First-principles data

B2 ScZn (space group No. 221)
functional: DFT (PBEsol)
compression modulus: 84 GPa